With TASK, we obtain for alpha-SnS (Pnma) (+0.8% biaxial strain in the (001) plane) a calculated band-gap energy of 1.84 eV. When unstrained SnS (herzenbergite, Pnma) is measured, the band gap is 1.1 eV (indirect).